First-principles data

HSE06+D3(BJ) gives V_Mo near the a-HfO2/1L-MoS2 interface (in monolayer MoS2, 3.1 Å from interface 2, coordinated by 6 S) (remark: one site in one model; not converged with the cell's size; a broken-symmetry spin state; this method missed its lab check; includes rebonding) a vertical level for charge +4 → +3 above the VBM of monolayer MoS2 of 0.24 eV and a configuration coordinate displacement ΔQ for the +4/+3 transition of 11.1 amu^½ Å.